Calculated properties

Crystal & Space group & measured & Method & Remark & net magnetic moment μ [Bohr magnetons per atom] \\
\hline
trigonal Br2La2O & P-3m1 & - & r²SCAN+rVV10 & - & 0.00 \\
orthorhombic InS3Y & Pnma & - & r²SCAN & - & 0.00 \\
monoclinic AlCrO8W2 & P2/c & - & r²SCAN+U & - & 0.00 \\
Au3InGa2Se6 & I-4 & - & HSE06+D3 & - & 0.00 \\
rhombohedral Bi2GeS4 & R-3m & - & HSE06+D3 & - & 0.00 \\
SrWN3 & P21/c & - & r²SCAN & - & 0.00 \\
Mg15Hf48InN16 & Fmm2 & - & r²SCAN & - & 0.00 \\
tetragonal IrMnO4 & I41md & - & r²SCANh & the magnetic order is undecided & 0.00 \\
rutile iron(II) fluoride & P42/mnm & FeF2 (amorphous): saturation moment per atom = 1.3 μB (film, approximate; saturated at high field, below 21 K, magnetization) & r²SCAN & - & 0.00 \\
orthorhombic CrV5 & Cmmm & - & r²SCAN & - & 0.20 \\
monoclinic S4Te2Zr3 & C2/m & - & HSE & - & 0.00 \\
monoclinic AgBaLi3 & P21/m & - & r²SCAN+rVV10 & the magnetic order is undecided & 0.09 \\